DFT results

Task: estimate the LAK on r2SCAN geometries result for In-site-doped InP (F-43m) with 3.1×10²⁰ Y atoms per cm³ (1.56% of that sublattice) (periodically repeated neutral impurity, at the pure host's r2SCAN+rVV10 lattice constants, SOC not included) (remark: not checked against measurements).
Answer: Ω_cell × rms electron–dopant matrix element M_kk′ for k and k′ 0.93 Å⁻¹ apart at 0.88 eV from the band edge 75 eV Å³

Q: What does LAK on r2SCAN geometries give for 2H-CdSe (P6₃mc) with Cl substituting for 1.39% of the Se, 2.4×10²⁰ cm⁻³ (periodically repeated neutral impurity, at the pure host's r2SCAN+rVV10 lattice constants, SOC not included) (remark: not checked against measurements)?
A: The Ω_cell × rms electron–dopant matrix element M_kk′ for k and k′ 0.30 Å⁻¹ apart at 0.56 eV from the band edge is 170 eV Å³.

Task: estimate the r2SCAN result for heavily Sc-doped GaN (P6₃mc) at a doping level of 6.1×10²⁰ cm⁻³ (1.39% of Ga replaced) (neutral dopants arranged periodically, fixed undoped r2SCAN cell, without spin-orbit interaction) (remark: not checked against measurements).
Answer: Ω_cell × rms electron–dopant matrix element M_kk′ for k and k′ 0.40 Å⁻¹ apart at 0.65 eV from the band edge 34 eV Å³

Q: What does LAK on r2SCAN geometries give for B-doped InGaZnO4 (R3m, 25% of Zn sites substituted, 3.1×10²¹ cm⁻³) (host crystal with unmixed Ga and Zn layers at its undoped r2SCAN lattice constants, regularly spaced neutral dopants on sites with mirror symmetry only, without spin-orbit effects) (remark: not checked against measurements; the host is distorted throughout the cell; another form is close in energy, and other methods may prefer it)?
A: The Ω_cell × rms electron–dopant matrix element M_kk′ for k and k′ 1.12 Å⁻¹ apart at 2.69 eV from the band edge is 55 eV Å³.